First-principles data

Al$_6$Cu$_3$Sr$_2$, (10$\bar{1}$0)-oriented slab, about 13 Å thick (on the ordered crystal's own axes) by PBEsol → density of states N(E) averaged over approximately E$_F$ ± 0.2 eV 0.380 states/eV per atom
Sc$_2$SiS [No. 166], (11$\bar{2}$0) facet, 3.7 Å film by r²SCAN → computed minimum direct band gap 0.527 eV
Al5P4As [Cm] by DD-r2SCANH → computed largest E$_g$ near the Fermi energy 2.513 eV, computed energy of the lowest unoccupied state relative to the highest occupied state 2.513 eV
Al$_2$AgY [No. 12], neutral Y monovacancy (20-fold site), 36-atom cell, from the pure elements by PBEsol → E$_f$ 3.29 eV
Zn$_2$Au$_2$CaSr [No. 164], (11$\bar{2}$0) facet, 6.8 Å film by r²SCAN → E$_{vac}$ − E$_F$ 3.27 eV
Cd$_5$STe$_3$Se [No. 8] by PET-MAD-S 1.6 (machine-learned potential) (remark: doubtful: the cell and its end members may not have kept one structure) → ΔH$_{mix}$ relative to Cd$_5$STe$_4$ (C2/m) and Cd$_5$SSe$_4$ (C2/m) 8.897 meV/atom
AgPd$_2$Sc$_4$ [No. 166], (0001) facet, 7.4 Å film by r²SCAN → mean nearest-neighbour distance 2.815 Å, film thickness measured between the outermost atomic centers 5.673 Å, separation of the closest pair of atoms 2.798 Å
ZnLaPS [No. 166], neutral Zn monovacancy, 32-atom cell by PBEsol → computed energy of the lowest unoccupied state relative to the highest occupied state 0.000 eV
La$_4$GeP$_2$ [No. 63], (110) facet, 8.1 Å film by HSE06 (remark: doubtful: it includes the strain energy of another functional's geometry) → γ$_{surf}$ 1.03 J/m^2
InCuSc [No. 194] by r²SCAN → lattice constant a 4.500 Å, cell length c 6.397 Å
Mo$_2$TiWSe$_8$ [No. 25], neutral Se monovacancy (next to 2 Mo and 1 Ti), 24-atom cell by rVV10 → density of states N(E) averaged over approximately E$_F$ ± 0.4 eV 0.282 states/eV per atom
Cu$_3$ZnMnZr [No. 160] by PBEsol+DMFT → computed VBM–CBM gap 0.00 eV
AlRbSbH [No. 160], (11$\bar{2}$0) facet, 8.7 Å film by MACE-MPA-0 (machine-learned potential) → γ$_{surf}$ 0.34 J/m^2
PtNaKTe$_2$ [No. 36], Br substitutional on Te (7-fold site), 1 in 12 by PBEsol → energy of substitution 0.14 eV
AlCu$_2$Y$_3$ [No. 123], (110) facet, 9.7 Å film by HSE06 → E$_{vac}$ − E$_F$ 3.37 eV
BiIn$_2$Ti$_5$ [No. 139], (100) facet, 10.4 Å film by HSE06 (remark: doubtful: it includes the strain energy of another functional's geometry) → γ$_{surf}$ 1.43 J/m^2
La3CSb [Pm-3m] by PBEsol → density of states N(E) averaged over approximately E$_F$ ± 0.4 eV 0.716 states/eV per atom
Bi$_2$SSe$_2$ [No. 160], two-dimensional structure, 1 layer by HSE06+D3 → computed VBM–CBM gap 1.60 eV
Rh$_7$V$_3$ [No. 12] by r²SCAN → lattice constant a 13.71 Å, lattice parameter b 3.784 Å, cell length c 5.331 Å, crystallographic density D$_x$ 10.76 g cm⁻³, mean nearest-neighbour distance 2.599 Å, β (conventional cell) 103.0 deg
MoTiS$_4$ [No. 187], Hf substitutional on Ti, 1 in 4 by rev-vdW-DF2 → density of states N(E) averaged over approximately E$_F$ ± 0.4 eV 0.265 states/eV per atom
BeZn2SeTe2 [P3m1] by PBEsol → volume 24.0 A^3/atom
Mo$_5$Nb$_3$ [No. 229], neutral Nb monovacancy, 32-atom cell by PBEsol+DMFT → largest paramagnetic-state d-shell local moment at long times 0.090 Bohr magnetons, largest equal-time local magnetic moment of any d shell 1.778 Bohr magnetons
In3GaAs4 [P-4m2], Ge substituting for In (site 3 of 3), 1 in 12 by r²SCAN → computed energy of the lowest unoccupied state relative to the highest occupied state 0.000 eV
Ga$_7$SeN$_8$ [No. 8], close pair by HSE12s (remark: doubtful: it includes the strain energy of another functional's geometry) → energy change ΔE on forming the pair from isolated defects -1.276 eV
PdPt$_9$Ti$_2$ [No. 123], Co substitutional on Pt (site 3 of 4), 1 in 18 by LDA → density of states N(E) averaged over approximately E$_F$ ± 0.4 eV 0.817 states/eV per atom, spin polarization near the Fermi level -5.85 %, maximum local spin moment 1.093 Bohr magnetons
Al$_2$C [No. 194], (11$\bar{2}$0) facet, 9.3 Å film by HSE06 (remark: doubtful: it includes the strain energy of another functional's geometry) → γ$_{surf}$ 1.76 J/m^2
molybdenum diphosphide (MoP$_2$) [No. 36], In substitutional on Mo, 12.5% In by r²SCAN → lattice constant a 3.238 Å, lattice parameter b 11.28 Å, cell length c 5.041 Å, mean dopant-site bond length (CN = 7) 2.694 Å, relative change in volume per atom 3.970 %
NbRhAs2 [Pnma], (100) surface, 8.5 Å film by LDA → E$_{vac}$ − E$_F$ 4.91 eV
Nb$_2$PtS$_4$Se$_2$ [No. 12] by LDA → density of states N(E) averaged over approximately E$_F$ ± 0.4 eV 0.175 states/eV per atom
NbGeAs [No. 129], (100) facet, 10.7 Å film by r2SCAN+D3(BJ) → γ$_{surf}$ 1.98 J/m^2
AuTi$_3$H$_3$ [No. 223], Bi substitutional on Ti, 1 in 12 by HSE06 → density of states N(E) averaged over approximately E$_F$ ± 0.4 eV 0.384 states/eV per atom
CuSr$_2$O$_2$At [No. 166], Co substitutional on Cu, 1 in 4 by r²SCAN → lattice constant a 4.140 Å, cell length c 29.91 Å, mean dopant-site bond length (CN = 2) 1.768 Å, relative change in volume per atom 0.079 %